First-principles data

Crystal	Space group	Case	Theory	Remark	Result
CrO8RbSe2	P-3, no. 147	↑↑↓	r2SCAN	-	largest local spin magnetic moment μ_spin 2.828 Bohr magnetons; energy relative to the ferromagnetically initialized state -0.538 meV per Cr atom
Bi3Ca7O2	I4/mmm, no. 139	under biaxial strain of +2.4% in the (001) plane	r2SCAN+D3(BJ)	-	DOS within ~0.4 eV of EF 0.417 states/eV per atom; mean in-plane stress (negative in compression) 1.643 GPa
CaGeBr6	Fm-3m	-	GW (G₀W₀@r2SCAN)	-	calculated minimum direct band gap 2.079 eV
AcLi2NaP2	P-3m1, no. 164	+1.6% strain along the [0001] axis, no transverse cell relaxation	r2SCAN	doubtful: the cell may not be fully relaxed	energy difference ΔE with respect to the unstrained lattice 1.338 meV per atom; longitudinal stress in uniaxial tension (+) or compression (−) 1.373 GPa
BeAg2SnSe4	I-42m	+2% biaxial strain in the (001) plane	PET-MAD-S 1.6 (machine-learned potential)	-	volume per atom 25.0 A^3/atom
Ge2MoSi4Ti2	C222, no. 21	-	PET-OMAD-S (machine-learned potential)	-	VRH shear modulus G 105.3 GPa; polycrystalline Young's modulus (Hill) 255.6 GPa; Poisson's ratio νH in the Hill approximation 0.213; vL (polycrystal) 7.019 km/s; aggregate shear-wave velocity VS 4.238 km/s; θD from the mean sound velocity 577.0 K
ordered WS1.5Te0.5	-	two-dimensional crystal	HSEsol	-	calculated minimum direct band gap 2.198 eV
AlNi3U2	P6_3/mmc, no. 194	+2.4% strain along the [11-20] axis, no transverse cell relaxation	PBEsol	-	mean nearest-neighbour distance 2.514 Å; shortest U–neighbor distance in the first coordination shell 2.628 Å; longest U–X distance (X = first-shell neighbor) 3.269 Å
Au2Br6Te	R-3, no. 148	-	vdW-DF-cx	without LO-TO splitting	top zone-centre optical mode 190 cm^-1
hcp Ru	P63/mmc	-0.8% biaxial strain in the (0001) plane	r2SCAN	-	strain perpendicular to the (0001) plane 0.467 %
AgSSeY	P2_1, no. 4	-	mTASK	-	calculated minimum direct band gap 2.184 eV
Na3OsS4	I4/mmm	-	LDA	doubtful: it includes the strain energy of another functional's geometry	formation energy per atom -0.65 eV per atom